LAK on r2SCAN geometries predicts that an O atom (bonded to 1 In and 2 Ga; 2.81 Å from the defect) at interstitial H (charge -1; as H on metal; nearest metals Ga at 1.6 Å, Zn at 3.1 Å, Zn at 3.2 Å, Ga at 3.2 Å and Zn at 3.3 Å) in amorphous InGaZnO4 of low density (5.24 g/cm³) (remark: such values missed their lab check; a learned potential made the glass; usually not the lowest form at this charge) has an electric quadrupole coupling constant C_Q of the O-17 nucleus of 4.49 MHz.